First-principles data

When Ca2MgCdF8 in Pmm2 is calculated with HSE06 hybrid DFT (remark: doubtful: it includes the strain energy of another functional's geometry), the energy of mixing ΔE_mix (reference states: CaCdF4 and CaMgF4, both in space group Pmmn) is 7.783 meV atom⁻¹.